First-principles data

[HSE06 on r²SCAN geometries] amorphous In-Ga-Zn oxide (In:Ga:Zn = 2:2:1), H atom (of a hydroxyl; nearest O at 0.994 and 1.72 Å; its O has Ga at 1.89 Å (which has 4 O), In at 2.17 Å (6 O)) at interstitial H (charge +1; as a hydroxyl; nearest metals Ga at 2.4 Å, In at 2.5 Å, Ga at 2.7 Å, Ga at 2.8 Å and In at 3.2 Å) (remark: such values missed their lab check, which had only other elements; a learned potential made the glass): quadrupole coupling C_Q of ²H = 0.207 MHz, field-gradient asymmetry η = 0.10
[r²SCAN+rVV10] a parallel bilayer of BN with its upper layer shifted 5/12 of the cell's long diagonal from Ab Ab stacking, under a vertical pressure of 0.5 GPa, sites lettered from the bottom, anions in capitals, Ab Bc is at 1/3 (remark: not checked against measurements): energy (enthalpy) relative to Ab Bc stacking = 2.84 meV per unit cell, interlayer spacing between the facing atomic planes = 3.268 Å, electrostatic potential step (vacuum above minus below) = 88.5 mV
[DD-RSH-CAM] orthorhombic GeSe, Ge-site Ru (remark: less sure for a partly filled d or f shell; a charge may not be stable): transition level above valence band (0/-1) = 1.00 eV, transition level below conduction band (0/-1) = 0.30 eV, transition level above valence band (-1/-2) = 1.13 eV, transition level below conduction band (-1/-2) = 0.16 eV
[optB88-vdW//rev-vdW-DF2] decomposition of surface-bound MoOCl to surface-bound MoCl and oxygen adatom on Mo(111) (remark: the same calculation in rev-vdW-DF2 missed its lab check): activation barrier from the adsorbed reactant = 0.76 eV
[r²SCAN] polar orthorhombic (Pca21) ZrO2 with Y on 6.25% of the cation sites and compensating vacancies on 1.56% of the O sites, (111) film at +1% biaxial strain, one quasi-random Zr30Y2O63 cell, lowest unconstrained path found for polarization reversal in 32 formula units (remark: not checked against measurements): switching barrier = 20.7 meV per formula unit
[detailed balance with unit sticking on RPBE//rev-vdW-DF2] CH2NH adsorbed on the (110) facet of Mo5Si3 with Si as the terminating layer (remark: the same calculation in rev-vdW-DF2 missed its lab check on binding energies): log10 of the desorption rate constant in s⁻¹ (200 °C) = 4.4, log10 of the desorption rate constant in s⁻¹ (300 °C) = 6.8, log10 of the desorption rate constant in s⁻¹ (400 °C) = 8.4
[LAK on r²SCAN geometries] a-InGaZnO4 (cooling rate 3 K/ps), O atom (bonded to 1 Ga and 3 Zn; 3.32 Å from the defect) at interstitial H (charge +1; as a hydroxyl; nearest metals Zn at 2.4 Å, In at 2.7 Å, Zn at 2.9 Å, Ga at 3.0 Å and Zn at 3.0 Å) (remark: such values missed their lab check; a learned potential made the glass; includes a lasting rearrangement of the glass): quadrupole coupling C_Q of ¹⁷O = 2.22 MHz
[RPBE ΔSCF on r²SCAN+rVV10 geometries] bare, unpassivated (100) TiN, surface Ti atom (bonded to 5 N, and to N of the adsorbate; 0.1 Å below the adsorbate-free surface's top heavy atom) beside intact adsorbed trimethyl(pyrrolidino)silane, θ = 0.86 nm⁻² (remark: its lab check passed, but had no case like this; its calibration, in a metal, may not carry over): core-level Ti 2p3/2 binding energy (from the Fermi level, calibrated to one measured line) = 454.90 eV
[ωB97M-V without VV10//ωB97X-D3(BJ)] gaseous BO(OH), name: hydroxooxoboron (remark: not checked against measurements): mean static electronic polarizability = 3.10 Å³
[binary-encounter-Bethe (BEB) theory on Hartree-Fock orbitals with an ωB97M-V threshold] gaseous As(OEt)2, name: diethoxoarsenic (remark: not checked against measurements): total electron-impact ionization cross section at 8 eV = 0.0564 Å², total electron-impact ionization cross section at 10 eV = 0.359 Å², total electron-impact ionization cross section at 12 eV = 0.681 Å², total electron-impact ionization cross section at 15 eV = 1.88 Å², total electron-impact ionization cross section at 20 eV = 5.25 Å², total electron-impact ionization cross section at 30 eV = 10.7 Å²
[transition-state theory on HSE06-D3(BJ)//r²SCAN+rVV10] amorphous Si3N4 with 4.3×10¹⁴ cm⁻² NH2 and 4.3×10¹⁴ cm⁻² NH, reaction N-H* + SiH4 → N-SiH3* + H2, 1.16 nm² supercell, gas pressure 10 Pa (remark: r2SCAN+rVV10 missed its lab check on sticking probabilities; its edge-sharing tetrahedra may be unusually reactive; one patch of a glass that a learned potential made; the saddle may be that of another motion; the slab has a lower form): log10 of the net rate per site in s⁻¹, ignoring competing reactions (150 °C) = -11.7, log10 of the net rate per site in s⁻¹, ignoring competing reactions (250 °C) = -9.4, log10 of the net rate per site in s⁻¹, ignoring competing reactions (350 °C) = -7.8, log10 of the net rate per site in s⁻¹, ignoring competing reactions (450 °C) = -6.6
[HSE06 (partly with r²SCAN force constants) + T-matrix and Boltzmann transport] AlN, Al-site Fe, charge state +1, 4 unpaired electrons, free-carrier scattering neglected, defect concentration 1 × 10²⁰ cm⁻³, T = 300 K, RTA (remark: the same calculation in r2SCAN missed its lab check on dopants that give free carriers; the defect's scattering is probably a little low; leaves out scattering by the defect's spin or reorientation): phonon frequency (below which 50% of the heat is carried) = 3.3 THz, phonon mean free path (below which 50% of the heat is carried) = 460 nm
[LDA] Ce:HfO2 in the antipolar Pbca phase, 6.25 cation% Ce, Hf30Ce2O64 SQS supercell, one configuration, matched to the polar phase's (001) plane at +2% biaxial strain, own lowest-energy orientation (remark: not checked against measurements): shortest edge of the pseudocubic cell = 4.900 Å, middle edge of the pseudocubic cell = 5.106 Å, longest edge of the pseudocubic cell = 5.304 Å
[HSE] Si dangling bond back-bonded to three O atoms near the Si(001)/SiO2 interface, model 3, 3.6 Å into the amorphous SiO2 from interface 2, total charge 0, reaction: Si-H + HF → Si-F + H2 (remark: one path at one site in one model; more than one step, with one saddle converged; not checked against measurements): energy of the transition state relative to the neutral passivated site alone and HF in the gas = 1.42 eV
[optB88-vdW//rev-vdW-DF2] B2(a) → 2 B(a) step on a NiSi2(111) slab with Si termination (remark: the same calculation in rev-vdW-DF2 missed its lab check): activation barrier from the adsorbed reactant = 1.68 eV
[LAK on r²SCAN geometries] InGaZnO4 (R3m) with Ti on 25% of the Ga sites (3.1×10²¹ cm⁻³), crystal with Ga and Zn in separate layers, periodic array of neutral dopants, at the undoped r2SCAN lattice, no spin-orbit coupling (remark: not checked against measurements; dopant states pin the Fermi level, so the carrier count is an estimate): Fermi level above the conduction band edge (undoped host with as many electrons in rigid bands) = 1.533 eV, density of states at the Fermi level (undoped host with as many electrons in rigid bands) = 2.4e+21 per eV per cm³
[HSE06 on r²SCAN geometries] amorphous 10:1:1 indium-gallium-zinc oxide, O atom (bonded to 2 In, 1 Ga and 1 Zn; 2.92 Å from the defect) at an O vacancy holding one H (charge -1; as H on metal; the missing O was bonded to 3 In; nearest metals Ga at 1.6 Å, In at 2.1 Å, In at 2.1 Å, In at 2.2 Å and In at 3.9 Å) (remark: such values missed their lab check; a learned potential made the glass; it may ionize in a larger cell; metals trap two of the electrons, and in HSE06 such forms are almost never as stable as charge +1): quadrupole coupling C_Q of ¹⁷O = 2.70 MHz
[harmonic transition-state theory on optB88-vdW//rev-vdW-DF2] fragmentation of adsorbed Al(C2H5)3Br into Al(C2H5)2Br and C2H5 adspecies on Al-terminated Al3Ti(110) (remark: the same calculation in rev-vdW-DF2 missed its lab check on barriers; only an estimate, as no saddle converged; a reactant or product has no intact minimum): log10 of the forward rate constant in s⁻¹ (200 °C) = 9.4, log10 of the forward rate constant in s⁻¹ (300 °C) = 10.0, log10 of the forward rate constant in s⁻¹ (400 °C) = 10.5
[r²SCAN+rVV10] MFM capacitor at V = 0 (film: Pca21 Hf0.5Zr0.5O2 (001), both electrodes: Ag (111)), film thickness 8 cation planes, chemically ordered alloy, face-centered cubic silver strained in-plane to match the film, atomically sharp interfaces, single-domain state, P measured from cubic fluorite (remark: not checked against measurements): out-of-plane electric field in the film (negative if it opposes the polarization) = 1.3 MV/cm
[DD-r²SCAN] hafnon (HfSiO4), H interstitial defect, net spin moment: 1 μB for charge 0, 0 μB for charge -1 (remark: one charge is never the lowest (negative U); one vibration describes it poorly; from an extrapolated curve; such barriers missed their lab check, and real ones can be far lower): classical capture barrier from the configuration-coordinate curves (electron capture at charge 0) = 0.24 eV
[r²SCAN+rVV10] amorphous silicon oxycarbide with 9% C and no H (modelled as Si42C10O64), reaction Si-O + HCl → Si-Cl + H-O of one molecule with one Si-O bond, at one 1.65 Å bond picked for a low transition state, with the attacked Si bonded to 3 O and 1 C, and the leaving O to 2 Si at an angle of 92° to the bond (remark: this method missed its lab check on reaction energies; the glass is a bond-switching model): reaction energy (from the free gas and the empty glass, negative if favourable) = -0.38 eV
[LAK on r²SCAN geometries] amorphous 2:1:1 indium-gallium-zinc oxide, O atom (bonded to 1 In and 3 Zn at 1.99 to 2.22 Å), pristine structure from quench run 6 (remark: such values missed their lab check; a learned potential made the glass): quadrupole coupling C_Q of ¹⁷O = -1.63 MHz
[PBE0-D3(BJ)] gas-phase reaction AuMe3(N2) → AuMe3 + N2 (remark: this method missed its lab check): bond dissociation enthalpy at 298 K = 32.3 kJ/mol, reaction entropy at 298 K and 1 bar = 145 J/(mol K)
[HISS] oxygen atom at a regular site near the amorphous HfO2/amorphous InGaZn4O7 interface, 3.7 Å into the amorphous HfO2 from interface 1, total charge +1, reaction: O-H → H on another O, sought towards the channel's middle (remark: one path at one site in one model; may include a change elsewhere in the stack; not checked against measurements): forward barrier = 0.73 eV, reverse barrier = 0.29 eV, reaction energy (final less initial state) = 0.43 eV
[harmonic transition-state theory on rev-vdW-DF2] the reaction BHCl* → BCl* + H* on Rh(111) (remark: this method missed its lab check on barriers; the saddle is mainly another motion than the bond's breaking): log10 of the forward rate constant in s⁻¹ (200 °C) = 12.6, log10 of the forward rate constant in s⁻¹ (300 °C) = 12.6, log10 of the forward rate constant in s⁻¹ (400 °C) = 12.7, log10 of the backward rate constant in s⁻¹ (300 °C, per site at unit coverages) = 4.3
[HSE06 on r²SCAN geometries] ZnS (F-43m, #216), coherent twin interface on the (111) plane, rotation twin, n = 2×10²⁰ cm⁻³ (remark: not checked against measurements; the cell has little or no gap): fault energy = 3.3 mJ/m²
[GGA-PBEsol] isolated Mo adatom on Cu(100) with 25% Co in the top layer (remark: functionals disagree on its spin; the added element's arrangement is assumed): distance to the nearest Cu atom (at the easiest hop's saddle) = 2.38 Å, height above the clean surface's outermost atom (at the easiest hop's saddle) = 1.82 Å, Bader charge (at the easiest hop's saddle) = 0.37 e, magnitude of its Hirshfeld spin moment (at the easiest hop's saddle) = 3.65 μB
[scalar-relativistic ωB97M-V] neutral K atom interacting with a neutral In atom in vacuum, lowest-energy state found, with respect to the isolated atoms (remark: not checked against measurements): interaction energy (0.6 Å apart) = 975.1 eV, interaction energy (0.7 Å apart) = 572.1 eV, interaction energy (0.8 Å apart) = 347.4 eV, interaction energy (0.9 Å apart) = 221.8 eV, interaction energy (1 Å apart) = 147.7 eV, interaction energy (1.1 Å apart) = 100.9 eV
[transition-state theory on HSE06-D3(BJ)//r²SCAN+rVV10 with a ωB97M-V cluster correction] Ge(110), with one H on each top Ge atom, etch step (*Ge)(*GeH)2GeH + MeOH(g) → (*Ge)(*GeH)2Ge(OCH3) + H2(g) (MeOH replacing H), 1.36 nm² cell (remark: r2SCAN+rVV10 missed its lab check on barriers): log10 of the rate of crossing the barrier in s⁻¹ (from the gas at 1 Torr, per free site, 25 °C) = -25.5, log10 of the rate of crossing the barrier in s⁻¹ (from the gas at 1 Torr, per free site, 250 °C) = -13.5, log10 of the rate of crossing the barrier in s⁻¹ (from the gas at 1 Torr, per free site, 600 °C) = -7.0, log10 of the rate constant of crossing the barrier in s⁻¹ (from the adsorbed state, 25 °C) = -18.9, log10 of the rate constant of crossing the barrier in s⁻¹ (from the adsorbed state, 250 °C) = -5.8
[ωB97X-V] gas-phase transition state [WCl5···Si(NH2)4]‡ leading to W(NHSi(NH2)3)Cl4 + HCl, doublet path, step 1 of 2; second reactant: a molecular model of an amino group; surface modeled: silicon nitride (remark: another of the model's groups binds in the highest saddle, which may lie too low): W-Cl distance (bond that the reaction breaks) = 3.88 Å, W-Cl Mayer bond order (bond that the reaction breaks) = 0.09, H-N distance (bond that the reaction breaks) = 1.05 Å, H-N Mayer bond order (bond that the reaction breaks) = 0.80, W-N distance (bond that the reaction forms) = 2.26 Å, W-N Mayer bond order (bond that the reaction forms) = 0.57
[GGA-PBEsol] ZrTi2O (Cmmm), r2SCAN structure, axes c < a < b: ballistic conductance per area (across the (111) plane) = 0.507 ×10¹⁵ S/m²
[HSE06 ΔSCF on r²SCAN+rVV10 geometries] hydroxylated m-HfO2(-111) with terminal and bridging OH coverages of 2.3 and 2.3 nm⁻², Hf atom (in C2H7HfNO; bonded to O and N, and to 3 O of the surface) of the adsorbed product of the step (O)2Hf(NMe2)2* + H2O → (O)2Hf(NMe2)(OH)* + HNMe2 (earlier: Hf(NMe2)4 binds at O-H and loses NMe2 as HNMe2, then the grafted group loses NMe2 as HNMe2 to another O-H), θ = 0.76 nm⁻² (remark: not checked against measurements; the product may have lower forms; less sure for a transition metal in a compound): core-level Hf 4f7/2 binding-energy shift (relative to Hf bonded to 4 N in gaseous Hf(NMe2)4) = 0.75 eV